Computed values

PbBaLi2 (F-43m, cubic) by r2SCAN => ΔEf -0.36 eV atom⁻¹
ordered In2Te2Se0.5S0.5 (P1, triclinic) by r2SCAN+rVV10 => ΔEf -0.49 eV atom⁻¹
MgAsS3 (C2/m) by r2SCAN => ΔEf -0.69 eV atom⁻¹
TaZrTe6 (P-1, triclinic) by r2SCAN+rVV10 => ΔEf -0.56 eV atom⁻¹
AlPN2 (P-1) by r2SCAN => ΔEf -0.81 eV atom⁻¹
Ni3Na2S4 (Fddd, orthorhombic) by r2SCAN => ΔEf -0.75 eV atom⁻¹
La2O2Se (lanthanum oxyselenide) (I4/mmm, tetragonal) by r2SCAN => ΔEf -3.39 eV atom⁻¹
Cs2Te3 (Immm, orthorhombic) by r2SCAN+rVV10 => ΔEf -0.92 eV atom⁻¹
Al2BiLaO6 (R3, rhombohedral) by r2SCAN => ΔEf -2.93 eV atom⁻¹
Sn2MgCaO6 (R3, rhombohedral) by r2SCAN => ΔEf -2.39 eV atom⁻¹
Zn2RhNb (F-43m, cubic) by r2SCAN => ΔEf -0.33 eV atom⁻¹
NbO2Br2 (P-1) by r2SCAN+D4 => ΔEf -1.88 eV atom⁻¹
IrRh4Sc (Cmmm, orthorhombic) by r2SCAN => ΔEf -0.43 eV atom⁻¹
BaNO2Cl (Pmmn, orthorhombic) by r2SCAN+rVV10 => ΔEf -1.72 eV atom⁻¹
RhYH3 (Pm-3m, cubic) by r2SCAN => ΔEf -0.63 eV atom⁻¹
Al6Zn3Ni2Ba (P6/mmm, hexagonal) by PBEsol => ΔEf -0.34 eV atom⁻¹
RuPo2 (Pnnm, orthorhombic) by r2SCAN => ΔEf -0.06 eV atom⁻¹
PbIn2Li (P4/mmm, tetragonal) by r2SCAN => ΔEf -0.13 eV atom⁻¹
ZnIr4OsLi2 (P-6m2, hexagonal) by r2SCAN => ΔEf -0.11 eV atom⁻¹
UO3 (uranium trioxide) (P6_3/mmc, hexagonal) by r2SCAN+D4 => ΔEf -3.20 eV atom⁻¹ [experiment: UO3 (phase not stated): formation enthalpy = -1263.6 kJ/mol (298 K)]
defect chalcopyrite mercury indium selenide by HSE06+D3 => ΔEf -0.56 eV atom⁻¹
ScOCl (scandium oxychloride) (Pmmn, orthorhombic) by r2SCAN => ΔEf -3.27 eV atom⁻¹ [experiment: formation enthalpy = -957.3 kJ/mol (298 K)]
MnNiTl2O6 (R3, rhombohedral) by HSE06 => ΔEf -1.05 eV atom⁻¹
SrOs2P2 (I4/mmm) by r2SCAN => ΔEf -0.76 eV atom⁻¹